| compound | space group | case | functional | result |
|---|---|---|---|---|
| Ta5Ru6Cu | Immm | (001) surface, 19.7 Å film | rev-vdW-DF2 | electronic density of states near the Fermi level (within about 0.2 eV) 0.569 states/eV per atom |
| LiCdPSe4 | I-4 | neutral P vacancy, 35-atom cell | r²SCAN | total magnetic moment per cell 1 μ_B; largest local spin magnetic moment μ_spin 0.238 μ_B |
| InY₃Mg₂ | P4/mmm, tetragonal | - | PBEsol | calculated E_gap 0.00 eV |
| Cd₃S₂Te | P3m1, trigonal | - | r²SCAN | V/N 28.4 Å^3/atom |